DFT results

compound, space group, method, elastic Debye temperature [K]
LaAuSi, No. 63, DFT (PBEsol), 263.2